First-principles data

Formula	Symmetry	Theory	Real dielectric function ε1(633 nm)	Imaginary part of the relative permittivity at 633 nm
Y6BiSb3Te2	C2/m, #12	r2SCAN+rVV10	9.1	6.4